DFT results

Crystal, Space group, Theory, States at the Fermi level per eV per atom of its element (Nb 4d), States at the Fermi level per eV per atom of its element (Pd 4d), States at the Fermi level per eV per atom of its element (B 2p)
BNbPd, Cmcm, r2SCAN meta-GGA, 0.85, 0.28, 0.081